| Crystal | System | Theory | Remark | Segregation energy from its most stable site in bulk Cu (negative if bound) [eV] |
|---|---|---|---|---|
| Ag diffusion along the coincidence interface of Cu(111) with Ru(0001) | matched at 13:12 surface cells, rotated by 16.1°, Ru strained by -2.7% and -2.7% | r2SCAN | this method missed its lab check; an idealized interface | -0.04 |
| S diffusion along the coincidence interface of Cu(111) with Al-terminated α-Al2O3(0001) | matched at 13:4 surface cells, rotated by 13.9°, Al2O3 strained by -4.2% and -4.2% | RPBE | the same calculation in r2SCAN missed its lab check; an idealized interface; metastable, as the host can rebuild around the defect; the cell's two interfaces act on each other across the thin layer | -1.37 |